r2SCAN+rVV10 run on unpassivated GaN(10-10) surface, etch step CH3Cl(g) → CH3 (on 1 N) + Cl (on 1 Ga) (CH3Cl breaking its C-Cl bond), 0.99 nm² supercell (remark: charges from the smooth valence density) finished: total Bader charge of the gas-derived atoms at the transition state = -0.13 e, summed Bader partial charge of the atoms supplied by the gas (after reaction, before product desorption) = -0.27 e
r²SCAN run on C_O in the TiN(001)–m-HfO₂(010)–TiN(001) capacitor stack with 7.5 surplus O per nm², d = 1.0 Å from the electrode's outermost plane, interface 1, 1 Hf + 1 Ti coordination, 9.4×10¹³ cm^-2 (remark: one site in one model; the defect moves or rebonds away from this site) finished: number of electrons transferred from the defect to the electrode (Bader) = 1.17, d(C–O), shortest bond of the C atom = 1.36 Å, Bader partial charge of C = 0.29 e
HSE06 on r2SCAN geometries run on interstitial Tl atom in amorphous hydrogenated silicon nitride, a-SiN:H, containing 20 at.% H, mean over the most stable site of each cell (remark: not checked against measurements; the glass is a bond-switching model; the guest binds to a flaw of the glass in some cells) finished: (3+/1+) level relative to the valence band maximum = 1.10 eV, (1+/0) level relative to the valence band maximum = 3.55 eV
RPBE//rev-vdW-DF2 run on reaction Ir(CH2CHCH2)3(g) + Al(CH3)3(g) → IrAl(s) + 6 C2H4(g) (remark: this method missed its lab check, putting depositions too far uphill) finished: reaction energy (electronic) = -1.14 eV, reaction Gibbs energy at 200 °C with all gaseous species at partial pressures of 1 bar = -4.05 eV, reaction Gibbs energy at 300 °C with all gaseous species at partial pressures of 1 bar = -4.62 eV, reaction Gibbs energy at 400 °C with all gaseous species at partial pressures of 1 bar = -5.17 eV